Formula; Case; Functional; Remark; IR band intensity per simulation cell (electric field along the surface normal) [km/mol]
(101)-oriented alpha-cristobalite SiO2 with 4.9 Q3 Si-OH surface sites per nm²; "band of the Si-O stretch of O bonded to Mo and Si (mixed with the Mo-O stretch of O bonded to Mo and Si; one mode per cell) at the reacting site before the step O-MoCl3(OH)* + H2O → O-MoCl2(OH)2* + HCl (earlier: MoCl5 binds at O-H and loses Cl as HCl, then H2O replaces the grafted group's Cl with OH, releasing HCl), 1.6 nm² cell"; r²SCAN+rVV10; not checked against measurements; 370